compound; symmetry; system; method; theoretical band gap [eV]
InSb; -; (110)-cut slab, about 11 Å thick, with As for the outermost Sb; DFT (LDA); 0.44
ZrRuN₂; R-3m; -; HSE03; 1.43